With DFT-r2SCAN, we obtain for ordered Mg0.5Cd0.5S (P-4m2) a bulk modulus of 60 GPa. With r2SCAN+rVV10, we obtain for K2HfTe3 (C2/m) a formation energy per atom of -1.18 eV atom⁻¹. Calculations on a neutral O vacancy in Si5As6O25 (P1) with DFT-r2SCAN yield a total magnetic moment change ΔM upon vacancy formation of 0.00 μ_B. Calculations on Ca2Al2Ge2Te (P63mc) with DFT-r2SCAN yield a shear modulus of 36 GPa and a tensile modulus of 89 GPa. Calculations on Zr2Cu2GeSi (P21/m) with DFT-r2SCAN yield a bulk modulus of 150 GPa. Calculations on the thorium vanadium boride ThVB2 (Pnma) with DFT-r2SCAN yield a magnetization M of 0.00 μ_B/atom. Calculations on La3Sb2Se3 (P4/nmm) (spin polarization neglected) with DFT-r2SCAN yield a formation energy per atom of -1.88 eV atom⁻¹. With DFT-r2SCAN, we obtain for the cesium zirconium nitride CsZr2N3 (P-6m2) a volume of 15.8 Å3/atom. Calculations on the strontium palladium oxide Sr3PdO4 (Pmmm) with DFT-r2SCAN yield a shear modulus of 62 GPa and a tensile modulus of 156 GPa. Calculations on Ca2CoAlCr2O8 (P21/c) with DFT-r2SCAN yield a magnetization M of 0.00 μ_B/atom. Calculations on the lanthanum silver aluminum boride La11AgAl6B60 (Pmm2) with DFT-r2SCAN yield a bulk modulus of 150 GPa. With DFT-r2SCAN, we obtain for KSrCaNF2 (P3m1) a formation energy per atom of -2.40 eV atom⁻¹. Calculations on the barium lanthanum antimonide Ba3LaSb2 (Immm) with r2SCAN+rVV10 yield a highest magnetic moment on any atom of 0.44 μ_B, a magnetisation μ0M of 0.00 T, a magnitude of the spin polarisation of the Fermi-level density of states of 0.00 % and an energetic preference for ferromagnetism over the lowest-lying alternative ordering of -38 meV per magnetic atom. Calculations on the (20-1) Ti8O2N3 surface (C2/m) with the study of adsorption in HSE06+D4 (starting from r2SCAN's structures) yield an energy of adsorption of hydrogen from D4-corrected HSE06 of -1.05 eV. With r2SCAN+rVV10, we obtain for calcite-type AlBO3 (R-3c) a density of 3.62 g/cc, a decomposition energy ΔEd (compound minus competing phases) of -21 meV/atom and a cohesion energy of 6.73 eV atom⁻¹. With the study of a defect in DD-RSH-CAM (on r2SCAN+rVV10's structures), we obtain for the H(i) defect in LiGeO2F (C2/m) a DD-RSH-CAM donor level of Hi below the conduction band minimum of 1.40 eV, a defect acceptor ionization energy EA − EV from DD-RSH-CAM of 8.17 eV and a deepest defect level from the nearest band edge (DD-RSH-CAM) of 1.40 eV. Calculations on Be7O6S (R3) with DFT-HSE06 yield a calculated smallest direct band-gap energy Eg,dir of 6.64 eV. Calculations on the zirconium telluride Zr3Te (I-4) with DFT-r2SCAN yield a crystal elongation from the Wulff construction of 1, a flatness of the equilibrium crystal shape of 1.14, a dominant facet family's share of the equilibrium crystal shape (ECS) area of 26 %, a Wulff-shape surface energy Σγ_hkl A_hkl/ΣA_hkl of 1.35 J/m2, a nanoparticle formation energy (size 5 nm) of -0.337 eV atom⁻¹ and an ECS sphericity of 0.96. Calculations on the (001) surface plane of hafnium germanide Hf17Ge18 (P21) with RPBE yield an energy of hydrogen adsorption with the revised Perdew–Burke–Ernzerhof (RPBE) functional of -0.30 eV, an energy of nitrogen adsorption with the revised Perdew–Burke–Ernzerhof (RPBE) functional of -0.92 eV and a RPBE adsorption energy of H relative to that of N of 0.63 eV. With DFT-r2SCAN, we obtain for the v(O)^{0} defect in gold vanadium oxide AuVO4 (C2/c) (O-rich growth conditions) a formation energy E_f of 2.44 eV. With DFT-r2SCAN, we obtain for Cs2TeO4 (Pnma) a shear modulus of 7 GPa and a tensile modulus of 19 GPa. Calculations on the rubidium tantalum oxide Rb3TaO4 (Pnma) with DFT-r2SCAN yield a magnetization M of 0.00 μ_B/atom. With r2SCAN+rVV10, we obtain for the tin bismuth telluride Sn2BiTe (R-3m) a formation energy per atom of -0.05 eV atom⁻¹. Calculations on the (100) surface of BiCu16Zn7AlSi7Te32 (Cm) with DFT-r2SCAN (remark: may be polar) yield a surface energy per unit area of 0.37 J/m2.